Simulation summary

Fe12U2P7 in P-6
functional: DFT-r2SCAN
magnetization M: 0.2 μ_B/atom

Na3CrCO7P in P2_1/m
functional: r2SCAN+U
average Bader charge of Na: 0.89 e
average Bader charge of Cr: 1.51 e
average Bader charge of C: 2.34 e
average Bader charge of P: 3.86 e
average Bader charge of O: -1.48 e

HfPu3Rb4Se8 in R-3m
functional: r2SCAN+rVV10
electric field gradient Vzz at Hf: -0.76 ×10²¹ V/m²
Hf quadrupolar asymmetry parameter ηQ: 0.00
magnitude of the Hf quadrupole coupling constant: 62.2 MHz
highest NQR transition frequency for Hf: 13.3 MHz

La3CrS6 in Pnnm
functional: r2SCAN shifted to the HSE06 gap
calculated E_onset − Eg: 0.72 eV
photon energy at which the direct absorption coefficient reaches 10 μm⁻¹: 2.53 eV
coefficient of direct absorption for 589 nm light: 4.5 per μm
η_max of an ideal 0.5 μm thick solar cell (direct transitions only): 14.1 %

NbRb5S4F2 in Amm2
functional: r2SCAN+rVV10 shifted to the HSE06 gap
n∞: 1.83
high-frequency dielectric constant: 3.35
refractive index at 589 nm: 1.91
Δn(λ → ∞): 0.018
589 nm birefringence: 0.018
Abbe number (νd): 13

Al3Ba10Ge7 in P6_3/mcm
functional: DFT-r2SCAN
electron occupation of the 4p subshell per germanium atom: 3.9
centroid of the occupied Ge 4p PDOS (EF = 0): -1.36 eV

Ir2NiLa4 in C2/m
functional: DFT-r2SCAN
stiffness matrix element C11: 67.7 GPa
stiffness matrix element C12: 43.7 GPa
stiffness matrix element C13: 42.2 GPa
stiffness matrix element C22: 84.8 GPa
stiffness matrix element C23: 49.7 GPa
stiffness matrix element C33: 70.6 GPa

Y5SnBi4 in I4/m
functional: r2SCAN+rVV10
unscreened Drude plasma frequency ħω_p: 2.88 eV
lowest bare plasma energy over all polarisations: 2.80 eV
lowest plasmon energy: 14.75 eV
αs (opaque sample): 58 %
visible transmittance T_vis at a film thickness of 10 nm: 42 %
width of the photon-energy range with hyperbolic dispersion: 0.00 eV

MnCs4Ge3Br12 in Im-3m
functional: r2SCAN+U+rVV10
formation energy relative to the convex hull: 19 meV/atom
D_calc: 4.48 g/cm^3

Sn4Ag3PdSr2 in P-4m2
functional: DFT-r2SCAN
electron occupation of the 5p subshell per tin atom: 3.2
centroid of the occupied Sn 5p PDOS (EF = 0): -2.56 eV

VBa2O4 in P2_1/c
functional: r2SCAN+U
minimum V–O interatomic distance: 1.77 Å
minimum Ba–O interatomic distance: 2.59 Å

TaInBa4O8 in Cmmm
functional: DFT-r2SCAN
average Bader volume of Ba: 23.9 Å³
average Bader volume of In: 11.2 Å³
average Bader volume of Ta: 8.8 Å³
average Bader volume of O: 14.5 Å³